formula  symmetry  system  theory  remark  WF [eV]
AgCu  R-3m  (11-20) surface, 6.9 Å film  DFT-PBEsol  -  4.33
Fe₂Ni₃  -  thin film exposing the (001) face, ~13 Å slab cut parallel to the {110} planes of the cubic parent structure  DFT-r2SCAN  -  4.29
InBi  -  (100) film, about 7 Å thick  DFT-PBEsol  -  4.05
TaTiSi₂  -  thin film exposing the (010) face, ~10 Å thick, indexed on the ordered crystal's axes, outermost Ta replaced by Hf  DFT-HSE06  doubtful: this k-mesh is coarse for a metal  3.86